First-principles data

| Compound | Symmetry | System | Theory | Remark | Surface energy σ [J m⁻²] |
|---|---|---|---|---|---|
| YNi4Sb2(100) surface | P42/mnm | t_film = 11.1 Å | optPBE-vdW | doubtful: it includes the strain energy of another functional's geometry | 1.2 |
| MgYPd4Sn2(10-10) surface | R-3m | t_film = 6.7 Å | DFT-r2SCAN | - | 1.2 |
| Zr2TiRuN4(100) surface | P21/m | t_film = 10.2 Å | DFT-PBEsol | - | 2.4 |
| orthorhombic silver thiogallate(010) surface | - | t_film = 4.0 Å | DFT-PBEsol | - | 0.4 |
| BaCuPS4(100) surface | I-4 | t_film = 10.1 Å | PET-OMat-S (machine-learned potential) | - | 0.1 |
| MgSc3In2(10-10) surface | P-3m1 | t_film = 4.3 Å | PET-OMAD-S (machine-learned potential) | - | 1.2 |
| TiW(110) surface | Cmme | t_film = 7.7 Å | DFT-r2SCAN | - | 2.8 |
| MoRh3Zn2(110) surface | P4/mmm | t_film = 4.0 Å | optB88-vdW | doubtful: it includes the strain energy of another functional's geometry | 2.3 |
| Au3Cu(11-20) surface | R-3m | t_film = 8.5 Å | DFT-r2SCAN | - | 1.2 |
| BeZn4Se3Te2(100) surface | Imm2 | t_film = 6.1 Å | MS-PBEl | doubtful: it includes the strain energy of another functional's geometry | 0.3 |
| Sc2Ru3Al(010) surface | Cmmm | t_film = 13.1 Å | DFT-r2SCAN | - | 2.0 |
| Na2CN2 (sodium cyanamide) | C2/m | (010) surface plane, t_film = 19.8 Å | DFT-PBEsol | - | 0.3 |
| Ag3Zn3Al(0001) surface | P63/m | t_film = 8.9 Å | DFT-r2SCAN | - | 0.9 |
| MnCu3Al4(110) surface | P4/mmm | t_film = 8.2 Å | DFT-HSE06 | doubtful: it includes the strain energy of another functional's geometry | 1.0 |
| Y5PdTe4 | I4/m | (100) surface, 9.5 Å film | DFT-PBEsol | - | 0.9 |
| B19 WIr(001) surface | - | t_film = 9.6 Å | DFT-r2SCAN | - | 2.7 |
| TbTiSi(100) surface | P4/nmm | t_film = 6.0 Å | DFT-PBEsol | - | 1.7 |
| Ba2In2O5 (barium indate) | C2/m | (001) surface plane, t_film = 5.9 Å | DFT-PBEsol | - | 1.1 |
| KTlCdSnTe4(001) surface | I222 | t_film = 12.7 Å | DFT-PBEsol | - | 0.2 |
| cadmium silicon phosphide chalcopyrite(110) surface | - | t_film = 10.0 Å | PET-OMAD-S (machine-learned potential) | - | 0.8 |
| MoFe2Pt3(110) surface | P4/mmm | t_film = 5.7 Å | EAM (force field) | - | 2.5 |
| hexagonal LaH3O3 | P63/m | (0001) surface, 3.8 Å film | DFT-HSE06 | - | 0.3 |
| SrWO4 (strontium tungstate) | Cmc21 | (110) surface plane, t_film = 11.2 Å | DFT-PBEsol | - | 0.6 |
| Hf2AlN | R-3m | (11-20) surface, 6.3 Å film | DFT-HSE06 | doubtful: it includes the strain energy of another functional's geometry | 2.0 |
| BaGdO3(10-10) surface | R-3c | t_film = 5.3 Å | DFT-HSE06 | doubtful: it includes the strain energy of another functional's geometry | 0.7 |
| In2Al2PSb3(010) surface | Cm | t_film = 6.6 Å | PET-MAD-S 1.6 (machine-learned potential) | - | 0.6 |
| TaNbSn(100) surface | I4mm | t_film = 3.5 Å | r2SCAN+SOC | - | 2.1 |
| VHf3NbC5(010) surface | Imm2 | t_film = 9.0 Å | r2SCAN+SOC | doubtful: it includes the strain energy of another functional's geometry | 1.6 |
| Ra2GeO4(001) surface | I4/mmm | t_film = 20.0 Å | DFT-PBEsol | - | 0.2 |
| MoRu2(110) surface | C2/m | t_film = 10.5 Å | PET-OMat-S (machine-learned potential) | - | 2.8 |
| SmCoGe | Pnma | (100) surface, 3.6 Å film | MACE-MPA-0 (machine-learned potential) | - | 1.2 |
| RhZn2Ga | P63/mmc | (0001) surface, 4.0 Å film | TM | doubtful: it includes the strain energy of another functional's geometry | 1.5 |